[DFT (r2SCAN)] Bi [Pnma] (remark: doubtful): reflectance at 589 nm = 98.02 %, refractive index at 589 nm = 0.146, extinction coefficient at 589 nm = 5.309, refractive index at 193 nm = 2.113, extinction coefficient at 193 nm = 1.859 [observed: Bi (R-3m): refractive index = 1.9 (at 589.3 nm, polarization of reflected light)]
[rev-vdW-DF2] trigonal CdAl2GeO6 [No. 164]: reflectance at 589 nm = 10.67 %, refractive index at 589 nm = 1.968, extinction coefficient at 589 nm = 0.050, refractive index at 193 nm = 2.183, extinction coefficient at 193 nm = 0.530